* B for Si in plane 3 (site 4, with 4 Si as neighbours) at a contact of amorphous Zr0.50Si0.50 on Si, sample 1: a tunnelling model on r²SCAN (VASP, relaxed) log10(ρc [Ω·cm²]) -9.32
* Cu Σ3(112) GB + V_Cu (loose site, 2× cell): LDA (VASP, on a learned potential's structure) energy of segregation per defect -0.168 eV, grain boundary excess energy 1.33 J m⁻²
* S substituted for Ge in an amorphous Ti₀.₅₀(Si,Ge)0.50 contact layer on Si₀.₅Ge₀.₅ (wide sample 7, site 15, 5 Ti and 1 Ge neighbors): a tunnelling model on r²SCAN (VASP, relaxed) log10(ρc [Ω·cm²]) -8.74
* Ru(112̄1) GB with O_i at site 1 and O_Ru at both the large-volume and small-volume sites: PET-MAD (a learned potential) energy of segregation per defect -0.941 eV, grain boundary excess energy -1.47 J m⁻², grain boundary excess volume 1.37 Å
* oxygen on a monolayer of Pt on Ru(0001), after 100 L of O2 at 300 K: kinetic Monte Carlo on the mean of r²SCAN and BEEF-vdW Θ(O) 0.00 ML
* reaction in which H₃Si–CH₂CH₂F eliminates C₂H₄: CCSD(T) at the basis limit reaction barrier 1.469 eV, energy change of the reaction -0.836 eV
* +1.5%-strained rhenium (0001) surface with adsorbed O atoms: the mean of r²SCAN and BEEF-vdW adsorption energy of oxygen at a coverage of 1/4 ML -3.66 eV, differential O adsorption energy from 1/4 to 1/2 ML -3.52 eV, differential Ead of O (θ from 1/2 to 1 ML) -3.06 eV, Φ(1/4 ML) − Φ(clean) 0.10 eV, ν⊥(O) at 1/4 ML 525 cm⁻¹, surface–subsurface layer swap energy with adsorbed O 0.00 eV per atom
* the insertion of SnHCl into H3Si-I: ωB97M-V (Psi4, def2-TZVPD, basis: def2-QZVPPD, spin orbit: True) E_bind of the complex 40.54 kJ mol⁻¹, energy change of the reaction -81.73 kJ mol⁻¹
* As-doped a-Ti₀.₅₀(Si,Ge)0.50/Si₀.₅Ge₀.₅ contact sample 12 (dopant on Si site 1, plane 1, coordination: 2 Ge + 2 Si): a tunnelling model on HSE06 + SOC log10(ρc [Ω·cm²]) -8.97
* As for Si in plane 2 (site 3, with 4 Si as neighbours) at a contact of amorphous Ni0.50Si0.50 on Si, sample 4: a tunnelling model on HSE06 + SOC log10(ρc [Ω·cm²]) -9.11
* oxygen adsorbed on Ru(0001) after dosing 4 L O₂ at 400 K: PET-MAD (a learned potential) chemisorption energy of the last oxygen atoms added -2.78 eV, E_ads,avg(O) -3.42 eV
* O adlayer on a monolayer Rh film atop Pd on Ir(111) under an imposed strain of +6%: BEEF-vdW (Quantum ESPRESSO) adsorption energy of oxygen at a coverage of 1/4 ML -2.35 eV, differential O adsorption energy from 1/4 to 1/2 ML -1.78 eV, Φ(1/4 ML) − Φ(clean) 0.21 eV, ν⊥(O) at 1/4 ML 375 cm⁻¹